Calculated properties

ordered In0.5Ga0.5S (C2/c, #15) was studied in PBEsol, where its calculated electronic band gap equals 0.35 eV.